DFT results

HSE06 gives NaSr2Pb2B3N6 (space group Fmmm) (remark: doubtful: the cell and its end members may not have kept one structure) a ΔE_mix vs. Im-3m NaSr4B3N6 and Im-3m NaPb4B3N6 of -9.314 meV per atom.
PBEsol gives NaSr3PbB3N6 (space group R-3m) (remark: doubtful: the cell and its end members may not have kept one structure) a ΔE_mix vs. Im-3m NaSr4B3N6 and Im-3m NaPb4B3N6 of -9.704 meV per atom.